Within ωB97M-V//ωB97X-D3(BJ), the gas-phase ion-pair formation e⁻ + SiMe2(OSiMe3)2 → (CH3)3SiOSi(CH3)OSi(CH3)3⁺ + CH3⁻ + e⁻ (parent molecule: octamethyltrisiloxane) (remark: not checked against measurements) is found to have a thermodynamic energy threshold E_thr at 0 K of 9.48 eV. F-atom loss on electron ionization of gaseous SbF5 (products: SbF4⁺ + F + 2 e⁻) was studied in ωB97M-V//ωB97X-D3(BJ) (remark: not checked against measurements), where its thermodynamic energy threshold E_thr at 0 K equals 14.10 eV. the gas-phase ion-pair formation e⁻ + EtSH → CH2SH⁺ + CH3⁻ + e⁻ (parent molecule: ethanethiol) was studied in B2GP-PLYP-D3(BJ)//ωB97X-D3(BJ) (remark: not checked against measurements), where its thermodynamic energy threshold E_thr at 0 K equals 11.02 eV. Within r²SCAN-D4//ωB97X-D3(BJ), the gas-phase dissociative ionization e⁻ + Ti(C5Me5)(OMe)2 → Ti(OMe)2⁺ + C5Me5 + 2 e⁻ (remark: not checked against measurements) is found to have a thermodynamic energy threshold E_thr at 0 K of 10.12 eV. the gas-phase ion-pair formation e⁻ + AlMe2(OSiH3) → AlMe2⁺ + SiH3O⁻ + e⁻ was studied in B2GP-PLYP-D3(BJ)//ωB97X-D3(BJ) (remark: not checked against measurements), where its thermodynamic energy threshold E_thr at 0 K equals 8.86 eV. Within r²SCAN-D4//ωB97X-D3(BJ), ion-pair production in the gas phase (e + Ru(CO)4(NH3) → NH3⁺ + Ru(CO)4⁻ + e) (remark: not checked against measurements) is found to have a thermodynamic energy threshold E_thr at 0 K of 8.78 eV. the gas-phase ion-pair formation e⁻ + GeMe3(Me-amd) → GeMe2(Me-amd)⁺ + CH3⁻ + e⁻ (Me-amd: N,N'-dimethylacetamidinato) was studied in PBE0-D3(BJ)//ωB97X-D3(BJ) (remark: not checked against measurements), where its thermodynamic energy threshold E_thr at 0 K equals 7.64 eV. dissociative electron ionisation of an isolated GaHBr2 molecule giving neutral GaBr2, H⁺ and 2 outgoing electrons was studied in CCSD(T)//ωB97X-D3(BJ) (remark: not checked against measurements), where its thermodynamic energy threshold E_thr at 0 K equals 16.83 eV. the gas-phase dissociative electron attachment e⁻ + InMe(tBu) → InMe⁻ + tBu was studied in PBE0-D3(BJ)//ωB97X-D3(BJ) (remark: not checked against measurements), where its thermodynamic energy threshold E_thr at 0 K equals 0.39 eV. Within CCSD(T)//ωB97X-D3(BJ), the gas-phase dissociative electron attachment e⁻ + SiH3(NEt2) → SiH3⁻ + NEt2 (remark: not checked against measurements) is found to have a thermodynamic energy threshold E_thr at 0 K of 2.41 eV. the gas-phase dissociative electron attachment e⁻ + Ni(acac)2 → Ni(acac)⁻ + acac (acac: acetylacetonato) was studied in B2GP-PLYP-D3(BJ)//ωB97X-D3(BJ) (remark: not checked against measurements; a ground state's spin is unsure), where its thermodynamic energy threshold E_thr at 0 K equals 2.98 eV. Within PBE0-D3(BJ)//ωB97X-D3(BJ), the gas-phase dissociative ionization e⁻ + Ti(NCO)(OMe)3 → Ti(OMe)3 + NCO⁺ + 2 e⁻ (remark: not checked against measurements) is found to have a thermodynamic energy threshold E_thr at 0 K of 16.05 eV. H-atom loss on electron ionization of gaseous AlH2(PH3) (products: AlH(PH3)⁺ + H + 2 e⁻) was studied in CCSD(T)//ωB97X-D3(BJ) (remark: not checked against measurements), where its thermodynamic energy threshold E_thr at 0 K equals 9.36 eV. Within CCSD(T)//ωB97X-D3(BJ), the gas-phase dissociative electron attachment e⁻ + BH2(iPr) → BH2 + iPr⁻ (remark: not checked against measurements) is found to have a thermodynamic energy threshold E_thr at 0 K of 4.40 eV. Within r²SCAN-D4//ωB97X-D3(BJ), the gas-phase dissociative ionization e⁻ + GaCl3(PMe3) → GaCl3 + PMe3⁺ + 2 e⁻ (remark: not checked against measurements) is found to have a thermodynamic energy threshold E_thr at 0 K of 9.14 eV. the gas-phase dissociative electron attachment e⁻ + SiMe2(NH2) → SiMe2⁻ + NH2 was studied in CCSD(T)//ωB97X-D3(BJ) (remark: not checked against measurements), where its thermodynamic energy threshold E_thr at 0 K equals 2.95 eV. As(SiH3)2⁻ formation through loss of neutral SiH3 in DEA to gaseous As(SiH3)3 was studied in PBE0-D3(BJ)//ωB97X-D3(BJ) (remark: not checked against measurements), where its thermodynamic energy threshold E_thr at 0 K equals 0.71 eV. Within PBE0-D3(BJ)//ωB97X-D3(BJ), the gas-phase dissociative ionization e⁻ + TaF(OH) → Ta(OH) + F⁺ + 2 e⁻ (remark: not checked against measurements; a ground state's spin is unsure) is found to have a thermodynamic energy threshold E_thr at 0 K of 24.20 eV. Within r²SCAN-D4//ωB97X-D3(BJ), the gas-phase dissociative electron attachment e⁻ + B(allyl)Cl2 → B(allyl)Cl⁻ + Cl (remark: not checked against measurements) is found to have a thermodynamic energy threshold E_thr at 0 K of 2.95 eV. the gas-phase electron-impact reaction e + Si(CF3)4 → Si(CF3)3⁺ + CF3 + 2e with rearrangement of the cation was studied in r²SCAN-D4//ωB97X-D3(BJ) (remark: not checked against measurements), where its thermodynamic energy threshold E_thr at 0 K equals 9.79 eV. the gas-phase dissociative ionization e⁻ + Si(NMe2)2(OiPr) → Si(NMe2)2 + OiPr⁺ (rearranged) + 2 e⁻ was studied in B2GP-PLYP-D3(BJ)//ωB97X-D3(BJ) (remark: not checked against measurements), where its thermodynamic energy threshold E_thr at 0 K equals 8.64 eV. the gas-phase dissociative ionization e⁻ + Fe(CO)3(NMe3) → Fe(CO)2(NMe3) + CO⁺ + 2 e⁻ was studied in B2GP-PLYP-D3(BJ)//ωB97X-D3(BJ) (remark: not checked against measurements; spin-contaminated), where its thermodynamic energy threshold E_thr at 0 K equals 16.02 eV. the gas-phase dissociative ionization e⁻ + In(allyl)Me2 → InMe2 + allyl⁺ + 2 e⁻ was studied in CCSD(T)//ωB97X-D3(BJ) (remark: not checked against measurements), where its thermodynamic energy threshold E_thr at 0 K equals 10.23 eV. Within r²SCAN-D4//ωB97X-D3(BJ), the gas-phase dissociative ionization e⁻ + TiF4(PH3) → TiF4 + PH3⁺ + 2 e⁻ (remark: not checked against measurements) is found to have a thermodynamic energy threshold E_thr at 0 K of 9.89 eV.